[PBEsol] Zn5S4Te (I-4): elastic stiffness constant C33 = 97.70 GPa, elastic stiffness constant C44 = 44.07 GPa, VRH Poisson's ratio = 0.305, longitudinal wave speed cL in a polycrystal = 4.941 km s⁻¹, transverse elastic wave velocity in the polycrystal = 2.619 km s⁻¹, ΘD (elastic) = 317.3 K
[PBEsol] Pt8Ga (I4/mmm): elastic stiffness constant C33 = 331.2 GPa, elastic stiffness constant C44 = 90.34 GPa, VRH Poisson's ratio = 0.380, longitudinal wave speed cL in a polycrystal = 4.255 km s⁻¹, transverse elastic wave velocity in the polycrystal = 1.872 km s⁻¹, ΘD (elastic) = 255.8 K
[HSE06] InGa3AsSb3 (R3m): elastic stiffness constant C33 = 112.1 GPa, elastic stiffness constant C44 = 28.47 GPa, VRH Poisson's ratio = 0.256, empirical Vickers hardness estimate = 4.649 GPa, longitudinal wave speed cL in a polycrystal = 4.138 km s⁻¹, transverse elastic wave velocity in the polycrystal = 2.370 km s⁻¹
[HSE06] LaRh2B2O (I4/mmm): elastic stiffness constant C33 = 329.9 GPa, elastic stiffness constant C44 = 97.91 GPa, VRH Poisson's ratio = 0.287, longitudinal wave speed cL in a polycrystal = 6.409 km s⁻¹, transverse elastic wave velocity in the polycrystal = 3.502 km s⁻¹, ΘD (elastic) = 501.4 K
[PBEsol] Hf3TiC2N2 (P-6m2): elastic stiffness constant C33 = 566.0 GPa, elastic stiffness constant C44 = 63.63 GPa, VRH Poisson's ratio = 0.296, longitudinal wave speed cL in a polycrystal = 5.968 km s⁻¹, transverse elastic wave velocity in the polycrystal = 3.215 km s⁻¹, ΘD (elastic) = 475.4 K
[r2SCAN] BaFeCoP2 (I-4m2): elastic stiffness constant C33 = 142.2 GPa, elastic stiffness constant C44 = 56.09 GPa, VRH Poisson's ratio = 0.226, longitudinal wave speed cL in a polycrystal = 5.680 km s⁻¹, transverse elastic wave velocity in the polycrystal = 3.380 km s⁻¹, ΘD (elastic) = 428.1 K
[PBEsol] InB3Sb2As2 (R3m): elastic stiffness constant C33 = 196.1 GPa, elastic stiffness constant C44 = 32.35 GPa, VRH Poisson's ratio = 0.289, empirical Vickers hardness estimate = 6.331 GPa, longitudinal wave speed cL in a polycrystal = 4.884 km s⁻¹, transverse elastic wave velocity in the polycrystal = 2.658 km s⁻¹
[PBEsol] Ir4NiAu (P4/mmm): elastic stiffness constant C33 = 366.6 GPa, elastic stiffness constant C44 = 135.4 GPa, VRH Poisson's ratio = 0.307, longitudinal wave speed cL in a polycrystal = 4.823 km s⁻¹, transverse elastic wave velocity in the polycrystal = 2.544 km s⁻¹, ΘD (elastic) = 351.3 K
[HSE06] YZr2Al (P4/mmm): elastic stiffness constant C33 = 116.3 GPa, elastic stiffness constant C44 = 50.86 GPa, VRH Poisson's ratio = 0.257, longitudinal wave speed cL in a polycrystal = 5.085 km s⁻¹, transverse elastic wave velocity in the polycrystal = 2.910 km s⁻¹, ΘD (elastic) = 340.4 K
[HSE06] Y4PdZn (P4/mmm): elastic stiffness constant C33 = 79.72 GPa, elastic stiffness constant C44 = 33.18 GPa, VRH Poisson's ratio = 0.264, longitudinal wave speed cL in a polycrystal = 4.253 km s⁻¹, transverse elastic wave velocity in the polycrystal = 2.410 km s⁻¹, ΘD (elastic) = 267.6 K
[PBEsol] HfTi2AlB (P4/mmm): elastic stiffness constant C33 = 338.9 GPa, elastic stiffness constant C44 = 75.93 GPa, VRH Poisson's ratio = 0.203, longitudinal wave speed cL in a polycrystal = 6.501 km s⁻¹, transverse elastic wave velocity in the polycrystal = 3.968 km s⁻¹, ΘD (elastic) = 515.2 K
[PBEsol] Y2CoPtB (P4/mmm): elastic stiffness constant C33 = 309.7 GPa, elastic stiffness constant C44 = 18.82 GPa, VRH Poisson's ratio = 0.340, longitudinal wave speed cL in a polycrystal = 4.542 km s⁻¹, transverse elastic wave velocity in the polycrystal = 2.238 km s⁻¹, ΘD (elastic) = 285.9 K
[PBEsol] In2Ga5P3As4 (R3m): elastic stiffness constant C33 = 142.5 GPa, elastic stiffness constant C44 = 34.17 GPa, VRH Poisson's ratio = 0.261, empirical Vickers hardness estimate = 5.921 GPa, longitudinal wave speed cL in a polycrystal = 4.930 km s⁻¹, transverse elastic wave velocity in the polycrystal = 2.802 km s⁻¹
[HSE06] Hf2Ti2Al3 (P6/mmm): elastic stiffness constant C33 = 226.5 GPa, elastic stiffness constant C44 = 103.2 GPa, VRH Poisson's ratio = 0.185, longitudinal wave speed cL in a polycrystal = 5.947 km s⁻¹, transverse elastic wave velocity in the polycrystal = 3.697 km s⁻¹, ΘD (elastic) = 466.0 K
[rVV10] Pt3TeS3Se2 (P3m1): elastic stiffness constant C33 = 42.48 GPa, elastic stiffness constant C44 = 29.92 GPa, VRH Poisson's ratio = 0.253
[PBEsol] NbRe4 (I4/mmm): elastic stiffness constant C33 = 463.5 GPa, elastic stiffness constant C44 = 173.2 GPa, direction-averaged Drude plasma frequency = 7.981 eV, intraband plasma energy for polarisation parallel to the basal plane = 8.323 eV, ħω_p,c = 7.247 eV, direction-averaged resistivity scaling figure of merit (ρ0λ) = 5.410 10⁻¹⁶ Ω m²